compound, symmetry, functional, remark, "energy of mixing ΔE_mix (reference states: NaCaTlSn and LiCaTlSn, both in space group F4̄3m) [meV atom⁻¹]"
Na3LiCa4Tl4Sn4, P-43m, HSE06 hybrid DFT, "doubtful: the k-mesh, or the interpolation on it, may be too coarse", -3.634
Ca4 Li3 Na1 Sn4 Tl4, P4̄3m, r2SCAN meta-GGA, -, 1.205